First-principles data

Crystal, Space group, Case, Theory, Remark, Result
MgY2Ge2, "P4/mbm, #127", -, GGA-PBE, -, density of states within about 0.4 eV of the Fermi energy 0.308 states/eV per atom
KLuF4 (11-20), "R-3m, #166", 7.8 Å thin film, GGA-PBE, -, conduction band minimum below the vacuum level 1.32 eV
fcc Pt, -, "Pd_Pt, 1 of 27 replaced", AM05, doubtful: it includes the strain energy of another functional's geometry, ΔE_sub -0.09 eV
wurtzite MgTe, P63mc, "(11-20) surface, 16.0 Å film", GGA-PBEsol, -, valence band maximum below the vacuum level 5.89 eV